| formula | system | functional | remark | stable charge state for EF from EV to EC in GaAs [e] |
|---|---|---|---|---|
| O vacancy near the Al2O3/As-terminated GaAs(001) interface | 2.5 Å into the amorphous Al2O3 from interface 1, the upper (001) face of GaAs terminated in arsenic, at a site bonded to 3 aluminum atoms | HSE06 | one site in one model; shallow levels aren't counted | 0.00 |